Simulation summary

neutral complex [Cu(CN)(H2O)3] in water, roughly tetrahedral, singlet, ligand bound by 1 C; ligand, in any protonation state: cyanide by B3LYP-D4/C-PCM with 12 explicit outer waters -> average Cu–C(ligand) bond length 1.881 Å, mean copper–oxygen distance for inner-sphere water ligands 2.198 Å, total number of HBs donated to the outer solvating waters 6, number of solute–outer water hydrogen bonds with the solute as acceptor 5